Calculated properties

According to HSEsol, geikielite (magnesium titanate) has a theoretical band gap of 5.3 eV. In experiments on MgTiO3 (R-3), the band gap is 3.7 eV (geikielite).
According to PBEsol, AuNaCl$_{2}$ (space group Amm2, #38) (2 GPa) has a volume per atom of 20 Å^3/atom.
At the PBE level, KCr3O8 (space group C2/m) (spins ferromagnetic) shows a largest atomic spin magnetic moment of 2.485 Bohr magnetons.
According to GLLB-SC, GaInSc$_{2}$Se$_{6}$ (space group R3, #146) has a theoretical band gap of 1.8 eV.
At the r²SCAN level, Nb$_{8}$CN$_{7}$ (space group C2/m, #12) (uniaxial [100] strain of +0.5%) shows a unit cell dimension a of 10.39 Å, a b-axis length of 5.962 Å, a c of 7.596 Å, a volumetric mass density of 8.253 g/cm3, a mean nearest-neighbor separation of 2.205 Å and a shortest Nb nearest-neighbour distance of 2.201 Å.
According to PBEsol, AuCo$_{3}$ (space group Pm-3m, #221) (remark: without LO-TO splitting) has a highest phonon wavenumber at q = 0 (without LO–TO splitting) of 238 cm^-1.
At the PBE level, SnGeO$_{4}$ (space group Cmmm, #65) shows a unit cell dimension a of 6.527 Å, a b-axis length of 6.645 Å, a c of 3.087 Å, a volumetric mass density of 6.334 g/cm3 and a mean nearest-neighbor separation of 1.952 Å.
At the LDA level, NaInO (space group P4/mmm, #123) shows a minimum optical phonon frequency ω$_{min}$ at the Γ point (imaginary modes negative) of 90.73 cm^-1.